zinc-blende GaAs (F-43m, cubic), complex formed by antisite Ga on the As sublattice and a Si substitutional on As (Ga_As–Si_As), charge -1, atom: As with 4 Ga at 2.42 to 2.46 Å, 4.0 Å from the defect; r²SCAN; As Bader charge q (ground state): -0.67 e; Δq_Bader(As) relative to the pristine bulk: 0.00 e